With r2SCAN, we obtain for Fe3In4 (space group C2/m, monoclinic) a mean In-site bond distance (CN = 5) of 2.751 Å.